Calculated properties

Q: What does r2SCAN give for matlockite-type SrBrF [P4/nmm]?
A: The V/N is 22.0 A^3/atom.